First-principles data

1. chlorinated HfO2(-111) (monoclinic) with 2.3 terminal Cl and 6.9 bridging Cl per square nanometre, recoil ejection of Cl from the surface, Cl bonded to 3 Hf atoms of the slab and 0.47 Å lower than the highest atom, initial velocity along the outward normal, 1.31 nm² supercell, T = 0 K: r2SCAN molecular dynamics (remark: not checked against measurements) outward E_kin of Cl after escape (estimate for 6.363 eV recoil) 0.49 eV, outward E_kin of Cl after escape (estimate for 7.36 eV recoil) 1.45 eV
2. AlN(0001), with NH2 on three in four of the top Al atoms and NH3 on the rest, then modified (NH2 replaced by Cl: 1.0 per nm²), recoil ejection of Cl from the surface, Cl coordinated to 1 Al of the surface, topmost atom 0.22 Å higher, Cl kicked straight out along the normal, lateral cell area 1.00 nm², 0 K: r2SCAN molecular dynamics (remark: not checked against measurements) outward E_kin of Cl after escape (estimate for 7.106 eV recoil) 0.41 eV, outward E_kin of Cl after escape (estimate for 7.78 eV recoil) 1.13 eV
3. Cl-covered GaN(0001), θ = 0.75 per top Ga atom, recoil ejection of Cl from the surface, momentum imparted along the outward normal to the topmost atom, Cl, held to the surface by 1 Cl-Ga bond, 1.05 nm² surface cell at 0 K: r2SCAN molecular dynamics (remark: not checked against measurements) outward E_kin of Cl after escape (estimate for 4.642 eV recoil) 0.21 eV, outward E_kin of Cl after escape (estimate for 6.274 eV recoil) 1.86 eV
4. initially bare TiN(111), ending in Ti, then modified (N replaced by 3 Cl: 1.1 per nm²), recoil ejection of Cl from the surface, primary knock-on atom Cl in the topmost position, 3 Cl–Ti bonds to the slab, directed along the normal toward vacuum, 0.93 nm² cell, 0 K: r2SCAN molecular dynamics (remark: not checked against measurements) outward E_kin of Cl after escape (estimate for 5.44 eV recoil) 0.22 eV, outward E_kin of Cl after escape (estimate for 7.338 eV recoil) 2.15 eV